Formula, Case, Theory, Remark, "Transition-state destabilization relative to the clean surface, both energies referenced to the gas (positive = less stable) [eV]"
reaction Ru(cymene)(tmm)* + O* → Ru(CH2C(CH)CH2)(cymene)* + OH* on Ru(0001) precovered with 5.0 O per nm², "1.59 nm² cell, cymene: p-cymene, tmm: trimethylenemethane", r²SCAN+rVV10//rev-vdW-DF2, the same calculation in rev-vdW-DF2 missed its lab check on clean surfaces' barriers; the clean surface's cell may differ in width, 0.50
the reaction CH3OH* → CH3* + OH* on Rh(211) precovered with 1.7 hfac per nm², "1.78 nm² cell, hfac: hexafluoroacetylacetonate", rev-vdW-DF2, this method missed its lab check on clean surfaces' barriers; the layer has a lower arrangement that the search missed; the search may have missed a lower arrangement of the layer; the clean surface's cell may differ in width, -0.28
the reaction HCOOH* → CHOH* + O* on Mo(110) precovered with 2.3 (EtCp) per nm², 1.75 nm² cell, r²SCAN+rVV10//rev-vdW-DF2, the same calculation in rev-vdW-DF2 missed its lab check on clean surfaces' barriers; the clean surface's cell may differ in width, 0.54